DFT results

Compound  Space group  Method  k (film, λ = 532 nm)  Thin-film refractive index (n) at λ = 532 nm
tetragonal HfO₃Sr  -  r2SCAN with the gap of HSE06, with independent particles  0.00  1.99
orthorhombic Na₂O₄Se  Fddd  r2SCAN with the gap of HSE06, with independent particles  0.00  1.60
MgTeO4  P21/c  r2SCAN with the gap of HSE06, with independent particles  0.00  1.91
monoclinic BaIn₂O₄  P2₁/c  r2SCAN with the gap of HSE06, with independent particles  0.00  2.09